Calculated properties

Crystal & Symmetry & measured & Theory & Shear modulus [GPa] & Modulus of elasticity in tension [GPa] & ν & Theoretical density [g/cm3] & B [GPa] & A_U \\
\hline
monoclinic MnGe2O6 & C2/c & - & r2SCAN+U & 62.8 & 159 & 0.27 & 4.58 & 113 & 0.29 \\
cubic CdAg2Mg & Fm-3m & - & DFT (r2SCAN) & 25.2 & 68.5 & 0.36 & 8.00 & 81.1 & 7.1 \\
Y3Mg3RhCuZn & P-6 & - & DFT (r2SCAN) & 24.9 & 66.2 & 0.33 & 4.89 & 64.0 & 1.3 \\
rhombohedral Bi3La8SbTe4 & R-3m & - & r2SCAN+rVV10 & 30.6 & 77.9 & 0.27 & 7.05 & 57.0 & 2.4 \\
trigonal MgCa2BaSi2O8 & P-3 & - & DFT (r2SCAN) & 66.0 & 166 & 0.26 & 4.08 & 114 & 0.30 \\
C15H26O3S & P1 & - & r2SCAN+rVV10 & 6.4 & 16.2 & 0.27 & 1.34 & 11.5 & 2.6 \\
tetragonal SnAl2Sc5 & I4/mcm & - & DFT (r2SCAN) & 46.0 & 114 & 0.24 & 3.75 & 70.8 & 1.2 \\
orthorhombic CrCs2O4 & Pnma & density 4.237 g/cm³ (orthorhombic, 298 K) & DFT (r2SCAN) & 12.0 & 31.1 & 0.30 & 4.25 & 25.4 & 0.02 \\
La4YIn & P21/m & - & DFT (r2SCAN) & 17.7 & 45.2 & 0.27 & 6.28 & 33.5 & 0.41 \\
hexagonal MnVP & P-62m & - & DFT (r2SCAN) & 113 & 276 & 0.22 & 6.29 & 162 & 0.13 \\
LaNi4As3 & P4/mmm & - & DFT (r2SCAN) & 29.7 & 81.1 & 0.36 & 7.79 & 82.8 & 4.1 \\
cubic Ti7SiN8 & Fm-3m & - & DFT (r2SCAN) & 177 & 441 & 0.25 & 5.32 & 290 & 0.26 \\
triclinic Fe4MgP12O36 & P1 & - & r2SCAN+U & 41.0 & 105 & 0.29 & 3.18 & 82.2 & 0.26 \\
orthorhombic CuGdSrSe3 & Pnma & - & r2SCAN+rVV10 & 28.6 & 72.7 & 0.27 & 6.17 & 52.2 & 0.85 \\
triclinic Ni2V3WP6O24 & P1 & - & r2SCAN+U & 52.9 & 142 & 0.34 & 3.90 & 144 & 0.43 \\
monoclinic TiCu3O4 & C2/m & - & r2SCAN+U & 36.8 & 99.1 & 0.35 & 5.29 & 74.5 & 5.9 \\
hexagonal Ga9Fe2Sr & P6/mmm & - & DFT (r2SCAN) & 53.6 & 132 & 0.23 & 6.63 & 79.8 & 0.15 \\
hexagonal AlBa6Sb2 & P-62m & - & r2SCAN+rVV10 & 7.3 & 19.7 & 0.35 & 4.76 & 22.5 & 7.4 \\
cubic Pt6MgSb & Fm-3m & - & DFT (r2SCAN) & 61.8 & 169 & 0.37 & 17.3 & 212 & 0.32 \\
orthorhombic AlZn3Cu2 & Fddd & - & DFT (r2SCAN) & 36.4 & 99.1 & 0.36 & 7.41 & 118 & 0.62 \\
orthorhombic Ag5IrLa6 & Cmmm & - & DFT (r2SCAN) & 14.5 & 40.2 & 0.39 & 8.08 & 59.4 & 0.05 \\
Ba8SrAu4 & C2/m & - & DFT (r2SCAN) & 6.5 & 16.8 & 0.30 & 5.02 & 14.0 & 0.33 \\
orthorhombic ZnAg3Mg2 & Cmmm & - & DFT (r2SCAN) & 32.4 & 85.4 & 0.32 & 7.07 & 78.4 & 3.0 \\
Heusler AlHfPd2 & - & - & DFT (r2SCAN) & 22.4 & 64.5 & 0.44 & 10.7 & 169 & 0.15 \\
Y3Zn2Al & P-3m1 & - & DFT (r2SCAN) & 42.2 & 104 & 0.24 & 5.11 & 66.0 & 0.95 \\
NbO(AsO4) & P4/n & - & DFT (r2SCAN) & 53.9 & 124 & 0.15 & 4.67 & 58.4 & 0.54 \\
tetragonal In3CuSr & I4mm & - & DFT (r2SCAN) & 26.5 & 68.1 & 0.29 & 6.61 & 52.8 & 0.47 \\
orthorhombic Al3PdBa & Cmcm & - & DFT (r2SCAN) & 35.3 & 89.7 & 0.27 & 4.83 & 65.2 & 0.50 \\
CaIn2SnTe4 & P2/m & - & r2SCAN+rVV10 & 18.0 & 47.7 & 0.32 & 6.02 & 44.9 & 1.5 \\
tetragonal SnMnO4 & I4_1md & - & r2SCAN+U & 102 & 265 & 0.30 & 6.15 & 215 & 2.7 \\
La2Cu(SeO3)4 & P21/c & - & DFT (r2SCAN) & 22.1 & 58.0 & 0.31 & 4.71 & 46.0 & 2.0 \\
tetragonal In8Zn & I4/mmm & - & DFT (r2SCAN) & 6.3 & 18.0 & 0.43 & 7.28 & 44.5 & 0.35 \\